Computed values

CuFe2Ti3(PO4)6 [P1, triclinic] by r²SCAN+U -> effective mass of electrons at an angle of 11° to [011] 14 m0, effective mass of electrons at an angle of 15° to [110] 33 m0
Bi5MnFe4O15 [P1, triclinic] by r²SCAN+U -> electron effective mass m_e* at 3° from a 46 m0
Rb2Tm2ZrS6 [C2/m] by r²SCAN+rVV10 -> m_e* along b 0.49 m0, m_n* at 3° to the bc-plane normal 0.80 m0, electron effective mass at 3° from the c axis 1.8 m0
SrLa2IrO6 [P2_1/c, monoclinic] by DFT-r2SCAN -> m_e* along b 5.2 m0, m_n* at 15° to the bc-plane normal 22 m0
ZrSe2S [P21/m] by r²SCAN+rVV10 -> electron effective mass perpendicular to the bc plane 0.19 m0, effective electron mass in the c direction 1.0 m0, m_e* along b 2.1 m0
InSI [P2_1/c, monoclinic] by r²SCAN+rVV10 -> electron effective mass m_e* at 7° from the (001) normal 0.27 m0, m_e* along b 0.33 m0, electron effective mass m_e* at 7° from a 0.34 m0
K3Pm2AcSe6 [C2/m, monoclinic] by r²SCAN+rVV10 -> m_e* along b 0.48 m0, m_n* at 8° to the bc-plane normal 0.52 m0, electron effective mass at 8° from the c axis 0.71 m0
C33H20 [I-4] by r²SCAN+rVV10 -> m_n* parallel to the (001) plane 22 m0, effective electron mass in the c direction 1.9 m0
MgGeF4 [C2, monoclinic] by r²SCAN+rVV10 -> m_e* along b 0.95 m0, electron effective mass at 4° from the c axis 2.1 m0, m_n* at 4° to the bc-plane normal 18 m0
PbCPH6Cl3 [Pm] by r²SCAN+rVV10 -> m_e* along b 0.16 m0, conduction-band effective mass along a 1.0 m0, conduction-band effective mass normal to the (001) plane 1.1 m0
CaSn2O4 [Imma, orthorhombic] by DFT-r2SCAN -> conduction-band effective mass along a 0.42 m0, m_e* along b 0.73 m0, effective electron mass in the c direction 0.75 m0
La2CdPdO6 [P2_1/c, monoclinic] by DFT-r2SCAN -> m_e* along b 1.5 m0, electron effective mass m_e* at 11° from the (001) normal 1.6 m0, electron effective mass m_e* at 11° from a 2.1 m0
YbBeF4 [P2_1/c, monoclinic] by DFT-r2SCAN -> electron effective mass m_e* at 11° from a 0.52 m0, m_e* along b 0.56 m0, electron effective mass m_e* at 11° from the (001) normal 0.57 m0
BSeF [C2/m, monoclinic] by r²SCAN+rVV10 -> m_e* along b 0.15 m0, electron effective mass at 3° from the c axis 1.9 m0, m_n* at 3° to the bc-plane normal 5.8 m0
C2H4N12 [P2_1/c, monoclinic] by r²SCAN+rVV10 -> m_e* along b 9.1 m0, electron effective mass m_e* at 21° from the (001) normal 13 m0
SrPbSiO4 [P2_12_12_1, orthorhombic] by DFT-r2SCAN -> conduction-band effective mass along a 0.61 m0, effective electron mass in the c direction 1.6 m0, m_e* along b 6.8 m0
Sr2BiI [R-3m, rhombohedral] by r²SCAN+rVV10 -> m_n* parallel to the (001) plane 0.39 m0, effective electron mass in the c direction 0.38 m0
MnF4 [P2_1/c, monoclinic] by r²SCAN+U+rVV10 -> m_e* along b 22 m0, conduction-band effective mass normal to the (001) plane 24 m0
CuHgPO4 [C2/m] by DFT-r2SCAN -> m_e* along b 3.3 m0, electron effective mass m_e* at 5° from a 3.7 m0, electron effective mass m_e* at 5° from the (001) normal 40 m0
Cs4Ag2AsP [Amm2, orthorhombic] by r²SCAN+rVV10 -> effective electron mass in the c direction 0.36 m0, conduction-band effective mass along a 0.38 m0, m_e* along b 0.54 m0
Cs2RbRuO4 [C2, monoclinic] by DFT-r2SCAN -> electron effective mass m_e* at 3° from the (001) normal 3.7 m0, m_e* along b 7.7 m0, electron effective mass m_e* at 3° from a 11 m0
KTlBr2 [P4/mmm, tetragonal] by r²SCAN+rVV10 -> m_n* parallel to the (001) plane 0.26 m0, effective electron mass in the c direction 1.1 m0
guanine (C5H5N5O) by r²SCAN+rVV10 -> m_e* along b 2.9 m0, electron effective mass m_e* at 23° from a 3.0 m0, effective mass of electrons at an angle of 18° to [101] 4.2 m0
C10H19N2O5P [P-1, triclinic] by r²SCAN+rVV10 -> effective mass of electrons at an angle of 17° to [10−1] 30 m0, m_n* at 17° to the bc-plane normal 38 m0
CsAcNb2O7 [P4/mmm] by DFT-r2SCAN -> m_n* parallel to the (001) plane 0.38 m0
Li2AtBr [P3m1, trigonal] by r²SCAN+rVV10 -> m_n* parallel to the (001) plane 0.35 m0, effective electron mass in the c direction 0.32 m0
AcSbOSe2 [P4/nmm] by r²SCAN+rVV10 -> m_n* parallel to the (001) plane 0.059 m0, effective electron mass in the c direction 47 m0
TlCr3O8 [C2/m, monoclinic] by r²SCAN+U -> m_e* along b 2.2 m0, electron effective mass m_e* at 15° from a 7.9 m0, electron effective mass m_e* at 15° from the (001) normal 12 m0
BaFe(SeO4)2 [P-1, triclinic] by r²SCAN+U -> electron effective mass m_e* at 16° from a 0.50 m0, effective electron mass along a direction 14° from [010] 0.51 m0, conduction-band effective mass normal to the (001) plane 0.62 m0
K2BaBe2F8 [R-3m] by DFT-r2SCAN -> m_n* parallel to the (001) plane 0.51 m0, effective electron mass in the c direction 0.78 m0
Na2UO4 [Cmmm, orthorhombic] by DFT-r2SCAN -> effective electron mass in the c direction 5.5 m0
C15H13AgN8O3 [P-1] by r²SCAN+rVV10 -> effective mass of electrons at an angle of 4° to [101] 2.2 m0, effective mass of electrons at an angle of 12° to [1−1−1] 16 m0, electron effective mass at 12° from the normal to the ac plane 21 m0